HSE06 predicts that Hf substituting for Ge in Ge4Se3S in P-1, #2 (at the 2i position of the ordered alloy, a site surrounded by 1 S and 2 Se atoms at 2.53 Å on average) has a distance from the Hf atom to its nearest neighbour, S (charge +2) of 2.60 Å, a displacement of the Hf atom from the lattice site (charge +2) of 0.72 Å, a distance from the Hf atom to its nearest neighbour, S (charge +1) of 2.50 Å, a displacement of the Hf atom from the lattice site (charge +1) of 0.46 Å, a distance from the Hf atom to its nearest neighbour, S (charge 0) of 2.45 Å and a displacement of the Hf atom from the lattice site (charge 0) of 0.67 Å. RPBE//r2SCAN+rVV10 gives the etch step (*O)SiF3 + H2(g) → *OH + SiHF3(g) (H2 breaking the last Si-O back bond; once the site has reacted with 2 HF) on α-cristobalite SiO2(101) slab terminated by 4.9 single Si–OH groups per nm² of surface (1.63 nm² slab model) (remark: r2SCAN+rVV10 missed its lab check on barriers) an activation barrier (from the adsorbed state) of 2.67 eV, a transition-state energy (relative to the separated reactants) of 2.77 eV, a reverse barrier (from the adsorbed products) of 1.89 eV and an overall barrier (largest rise from any state to a later one, desorption included) of 2.77 eV. PBEsol on r2SCAN+rVV10 geometries predicts that a shorted capacitor of wurtzite Al0.67Sc0.33N (0001) between V-ended VN(111) electrodes (8 cation planes thick, ordered alloy with zigzag chains of the rarer cation, rock-salt VN strained to fit the film, abrupt single-domain model) (remark: the same calculation in r2SCAN+rVV10 missed its lab check; an electrode reconstructed; includes any change in the interface's bonding) has a change in the electron barrier on polarization switching (pointing away from the electrode minus toward it) of -0.70 eV. r2SCAN-D4//ωB97X-D3(BJ) predicts that the gas-phase reaction Si(CH3)3(NHSi(CH3)3) + cyclo[OSiH2OSiH2OSiH2] → Si(CH3)3(NHSiH2OSiH2OSiH2OSi(CH3)3) (second reactant: a molecular model of a siloxane ring of three Si; surface modeled: silica) (remark: not checked against measurements) has a reaction enthalpy at 298 K of -56.9 kJ/mol. r2SCAN+rVV10//rev-vdW-DF2 gives Mo(OH)Cl4/Mo5Si3(110) (Si-terminated) (remark: the same calculation in rev-vdW-DF2 missed its lab check) a formation energy (against Mo(s), HCl(g), H2O(g) and H2(g)) of -5.04 eV. r2SCAN+rVV10 predicts that a C atom (bonded to H and 2 C, and to Ru of the surface; one of 2 alike) of intact adsorbed Mo(C6H6)2 on bare Ru(0001) surface (surface coverage 0.99 nm⁻²) (remark: partly dissociated, with a bond stretched by over 18%; at best metastable, as a reacted form is lower) has a bond length C-H of 1.10 Å, a shortest bond length C-C of 1.45 Å, a longest bond length C-C of 1.46 Å, a bond length C-Ru (to the surface) of 2.18 Å and a height above the adsorbate-free surface's top heavy atom of 2.2 Å. HSE06 predicts that Si on N's site in wurtzite AlN in P63mc (net spin 2 μB at charge +1 and 1 μB at charge 0) (remark: such energies were too low in their lab check) has a vertical emission energy if radiative (electron capture at charge +1) of 2.53 eV, a vertical photoionization energy (electron release from charge 0) of 4.08 eV, a vertical emission energy if radiative (hole capture at charge 0) of 1.52 eV and a vertical photoionization energy (hole release from charge +1) of 3.06 eV. r2SCAN+rVV10 predicts that one chromium atom on an unsupported, defect-free monolayer of GaS (at its final position after adsorption) has a Bader charge of Cr of 0.88 e, a Hirshfeld moment of Cr of 3.82 μB, a net spin moment of 4 μB, a shortest Cr-S distance of 2.27 Å and a shortest Cr-Ga distance of 2.42 Å. RPBE//r2SCAN+rVV10 gives the etch step *PtF3 + *F → PtF4(g) (the Pt is an adatom, and takes F from the terrace) on Pt(111) bearing 0.9 terrace F per nm² (A = 1.07 nm² per surface cell) (remark: not checked against measurements; its electronic state is in doubt; the open-shell product is less sure) an overall barrier (largest rise from any state to a later one, desorption included) of 1.31 eV. PBEsol ΔSCF on r2SCAN+rVV10 geometries predicts that a surface Si atom (bonded to 3 Si, and to I of the adsorbate; 0.5 Å below the adsorbate-free surface's top heavy atom; one of 3 alike) beside reacted TiI4 (split into I3Ti (on Si) and I (on Si)) on bare Si(100), with buckled dimers (p(2×2)) (coverage 0.85 per nm²) (remark: its lab check passed, but had no case like this; other products may be lower) has a core-level Si 2p3/2 binding energy (from the vacuum level of the adsorbate-free surface, calibrated to one measured line) of 105.03 eV and a core-level Si 2p3/2 binding-energy shift (relative to the substrate's own line) of 0.69 eV. r2SCAN-D4//ωB97X-D3(BJ) gives gaseous Ta(O)Me2 (name: dimethyloxotantalum) (remark: not checked against measurements) a vertical ionization energy of 7.79 eV, an adiabatic ionization energy of 7.26 eV, a vertical electron affinity of 0.74 eV, an adiabatic electron affinity of 0.87 eV and an anion vertical detachment energy of 1.03 eV. DD-RSH-CAM gives Ti on Y's site in YAl3N4 in Cm (an ordered alloy) (remark: less sure for a partly filled d or f shell; this method missed its lab check) a transition level above valence band (+1/0) of 3.63 eV and a transition level below conduction band (+1/0) of 0.64 eV. r2SCAN+rVV10 gives the reaction Ru(tmm)(CO)3 → C7H5O3Ru* + H* (by C-H scission; Ru(tmm)(CO)3 = tricarbonyl(trimethylenemethane)ruthenium) at a full inhibitor layer of bis(dimethylamino)dimethylsilane (bound by SiMe2(NMe2)2 → SiC6H17N2* + ½ H2; 0.7 per nm²) on pristine Co(0001) (slab cell with a surface area of 1.47 nm²) (remark: not checked against measurements) a transition-state energy (relative to the separated reactants) of -1.49 eV, an activation barrier (from the adsorbed state) of 0.64 eV, a shift of the transition-state energy by the inhibitor (inhibited less uninhibited surface, each at its best site) of 0.90 eV and a reaction energy (from the separated reactants to the adsorbed products) of -2.02 eV. r2SCAN ΔSCF on r2SCAN+rVV10 geometries predicts that a surface Al atom (bonded to 4 O and F, and to O of the adsorbate; 1.7 Å below the adsorbate-free surface's top heavy atom) beside intact adsorbed acetic acid on amorphous Al2O3 with 7.2 F atoms/nm² (surface coverage 0.90 nm⁻²) (remark: its lab check passed, but had no case like this; one small patch, and a learned potential made the glass; the surface is metastable, as it has a lower form; its calibration, in a metal, may not carry over) has a core-level Al 2p3/2 binding energy (from the vacuum level of the adsorbate-free surface, calibrated to one measured line) of 81.89 eV. PBE0-D3(BJ)//ωB97X-D3(BJ) predicts that dissociative electron capture by gaseous SO2(OH) to give SO(OH) + O⁻ (remark: not checked against measurements) has a thermochemical threshold energy at 0 K of 2.43 eV. optB88-vdW//r2SCAN+rVV10 predicts that the reaction MoOF4 → MoOF3* + F* on clean (100) surface of TiN (slab cell with a surface area of 1.16 nm²) (remark: r2SCAN+rVV10 missed its lab check on barriers) has an activation barrier (from the adsorbed state) of 0.93 eV and a transition-state energy (relative to the separated reactants) of -3.55 eV. transition-state theory on ωB97M-V//r2SCAN+rVV10 gives the reaction Ru(tmm)(CO)3 → Ru(tmm)(CO)2* + CO (Ru(tmm)(CO)3 = tricarbonyl(trimethylenemethane)ruthenium) on amorphous Si3N4 with 4.3×10¹⁴ cm⁻² NH2 and 4.3×10¹⁴ cm⁻² NH (in-plane cell area 1.16 nm², pressure of the gas 10 Pa) (remark: not checked against measurements; its edge-sharing tetrahedra may be unusually reactive; one patch of a glass that a learned potential made; the slab has a lower form) a Arrhenius activation energy of desorption of the gaseous product (250 °C) of 0.13 eV and a log10 of the rate constant of desorption of the gaseous product in s⁻¹ (250 °C) of 13.0. r²SCAN gives Ge on Y's site in cubic Y2O3 in Ia-3 (on the 8a site with 6 O neighbours at a mean 2.28 Å) a distance from the Ge atom to its nearest neighbour, O (charge +1) of 1.99 Å and a displacement of the Ge atom from the lattice site (charge +1) of 0.00 Å. transition-state theory on r2SCAN+rVV10 gives one H2 molecule in amorphous TiO2 (at one cell's bottleneck, in a ring of 5 Ti and 5 O atoms, centred 1.83 Å from the nearest atom of the undisturbed glass, closest contact H to O 1.97 Å) (remark: not checked against measurements; a learned potential made the glass; for the intact gas, which may also react with the glass; uncertain by an order of magnitude or more; a real film may be far more permeable) a log10 of the permeability in mol/(m s Pa) (that cell's, dilute gas, 25 °C) of -42.0, a log10 of the permeability in mol/(m s Pa) (that cell's, dilute gas, 200 °C) of -31.4 and a log10 of the permeability in mol/(m s Pa) (that cell's, dilute gas, 400 °C) of -26.1. DD-PBE0 predicts that one added water molecule (whole or as two hydroxyls) in amorphous In-Zn oxide (In:Zn = 1:3) (at a site beside a void where it rests at charge 0 as two hydroxyls, with O bonded to Zn at 2.05 Å, Zn at 2.10 Å, In at 2.15 Å, and O bonded to Zn at 2.04 Å, Zn at 2.08 Å, Zn at 2.10 Å, Fermi level at the conduction band minimum, against water vapour) (remark: a learned potential made the glass; not checked against measurements, and a related check on crystals missed; without dispersion; one site in one model) has a formation energy (charge 0) of -0.62 eV. HSE06 gives an adatom of Pd on free-standing monolayer PdS2 (pentagonal) (remark: such sites, shapes and spins missed their lab check) a net spin moment (charge +1) of 1 μB, a net spin moment (charge 0) of 0.0 μB and a net spin moment (charge -1) of 1 μB. HSE06 gives a H interstitial next to antisite As on the B sublattice in cubic BAs (lowest-energy configuration for each charge state) (remark: not checked against measurements) a lowest principal value of the elastic dipole (positive if it expands the crystal) (charge -1, Fermi level at the valence band top) of 17.3 eV, a middle principal value of the elastic dipole (positive if it expands the crystal) (charge -1, Fermi level at the valence band top) of 18.8 eV and a highest principal value of the elastic dipole (positive if it expands the crystal) (charge -1, Fermi level at the valence band top) of 18.8 eV. r²SCAN gives an H atom (neighbours Ga at 1.61 Å (which has 4 O), Ga at 2.03 Å (5 O); nearest O at 2.56 and 2.56 Å) at an O vacancy holding one H (charge -1; as H on metal; the missing O was bonded to 3 Ga; nearest metals Ga at 1.9 Å, Ga at 2.0 Å, Ga at 2.6 Å, Ga at 3.2 Å and Ga at 3.4 Å) in amorphous In-Ga oxide (In:Ga = 1:5) (remark: such values missed their lab check, which had only other elements; a learned potential made the glass; metals trap two of the electrons, and in HSE06 such forms are almost never as stable as charge +1) a quadrupole coupling C_Q of ²H of 0.080 MHz and a field-gradient asymmetry η of 0.08. PBEsol predicts that the band of the Si-Cl stretch of Cl bonded to Si (one mode per cell) at the reacting site before the step Cl* + H* → HCl(g) (with both atoms from the first of two neighbouring top atoms that aren't dimerised (SiH-Cl and SiH-H); each site atom also has an outer H) on otherwise H-covered Ge(001)-2×1, with its top layer of Si (A_cell = 2.6 nm²) has a mean length of the stretching bonds of 2.077 Å. r2SCAN on r2SCAN+rVV10 geometries gives a surface Ga atom (bonded to 4 O, and to N of the adsorbate; 1.9 Å below the adsorbate-free surface's top heavy atom) beside intact adsorbed SiH(NMe2)3 on bare a-InGaZnO4 surface (surface coverage 0.86 nm⁻²) (remark: one small patch, and a learned potential made the glass; at best metastable, as a reacted form is lower; a bond of the surface opens) a Bader charge of Ga (ground state) of 1.84 e and a Bader charge of Ga (with the core hole, counting its charge) of 2.21 e. PBE0-D3(BJ)//ωB97X-D3(BJ) gives electron-impact cracking of RuO2(OH)2 gas to RuO2(OH)⁺ + OH + 2e⁻ (remark: not checked against measurements) a thermochemical threshold energy at 0 K of 12.85 eV. r2SCAN+rVV10//rev-vdW-DF2 gives the surface reaction C2H5_ads → CH3_ads + CH2_ads at the Ni/Si-terminated (111) surface of NiSi (remark: the same calculation in rev-vdW-DF2 missed its lab check) an activation barrier from the adsorbed reactant of 2.33 eV. r2SCAN on r2SCAN+rVV10 geometries gives a C atom (bonded to H, 2 C and W; one of 10 alike) of gaseous bis(cyclopentadienyl)dihydridotungsten (WCp2H2) (isolated molecule) a Bader charge of C (ground state) of -0.23 e, a Bader charge of C (with the core hole, counting its charge) of -1.25 e and a range of the initial-state C 1s shifts over the like atoms (highest less lowest) of 0.20 eV. r2SCAN+rVV10 gives a free-standing (110) film of 6 cation layers cut from tetragonal (P42/nmc) HfO2 (indexed on a 3.6 × 3.6 × 5.2 Å cell, with 1 × (O replaced by 2 Cl) on each face per 26 Å² cell) (remark: not checked against measurements; the film left that phase as it relaxed, and what it became depends on the search) an excess stress per face along the cell's 5.04 Å edge (positive if tensile) of -5.54 N/m, an excess stress per face perpendicular to the cell's 5.04 Å edge (positive if tensile) of -3.20 N/m and a magnitude of the shear excess stress per face along the cell's 5.04 Å edge of 1.04 N/m. transition-state theory on r2SCAN+rVV10 gives H2O adsorbed on a full inhibitor layer of trimethoxy(propyl)silane (bound by Si(nPr)(OMe)3 → SiC5H13O2* + CH2O* + ½ H2; 2.0 per nm²) on pristine W(110) (in-plane cell area 1.48 nm², pressure of the gas 10 Pa) (remark: this method missed its lab check on layers' densities and losses; the reference surface relaxed to a lower form) a log10 of the equilibrium fractional coverage by the intact molecule, ignoring reactions (250 °C) of -9.5. r²SCAN predicts that wurtzite AlN doped with 8.33% Gd on the cation sites (zero stress, single Al44Gd4N48 SQS, homogeneous polarization switching via the nonpolar h-BN-like phase) (remark: the same calculation in r2SCAN+rVV10 missed its lab check; real films switch at far lower fields) has an intrinsic coercive field from the path's steepest slope (forward) of 30.9 MV/cm and an intrinsic coercive field from the path's steepest slope (backward) of 30.9 MV/cm. LDA predicts that NaCl-type Al0.67Sc0.33N with Ti on 6.25% of cation sites, compensated by 2.08% cation-site vacancies (stress-free, Al28Sc16Ti3N48 SQS supercell, one configuration) (remark: the same calculation in HSE06 missed its lab check) has a theoretical band gap (counting any defect levels) of 0.60 eV.